NbMnPd₁₄ [P4/mmm], V_Pd× (site 3 of 5), supercell of 32 atoms by rMS-RPBEl → DOS within ~0.4 eV of EF 1.023 states/eV per atom, spin polarization ratio near the Fermi energy -4.22 %, net μ_spin per cell 9.881 Bohr magnetons, largest local magnetic moment (spin contribution) 4.096 Bohr magnetons
PtCuAl6 [Pmmm], Au substituting for Pt, 25% Au by PBEsol (remark: doubtful: the k-mesh, or the interpolation on it, may be too coarse) → DOS within ~0.4 eV of EF 0.359 states/eV per atom
VMo₂CrN₄ [P6̄m2], Ti_Mo, substitution level 1/8 by r2SCAN → DOS within ~0.4 eV of EF 0.447 states/eV per atom
Al4Zr2C5 [R-3m], Pt substituting for Al (site 2 of 2), 6.25% Pt by PBEsol → DOS within ~0.4 eV of EF 0.199 states/eV per atom